Computed values

| crystal | symmetry | method | remark | K$_4$Ta$_3$BiO$_{12}$–Cs$_4$Ta$_3$BiO$_{12}$ mixing energy (Im$\bar{3}$m endmembers as reference) [meV atom⁻¹] |
|---|---|---|---|---|
| BiTa$_3$KCs$_3$O$_{12}$ | No. 166 | MACE-MPA-0 (machine-learned potential) | doubtful: the cell and its end members may not have kept one structure | 8.487 |